First-principles data

Compound	Method	Activation barrier from the adsorbed reactant [eV]
reaction Mo((CH3)3CN)2(N(CH3)2)* → Mo((CH3)3CN)(N(CH3)2)* + (CH3)3CN* on Mo(111)	RPBE//rev-vdW-DF2	0.20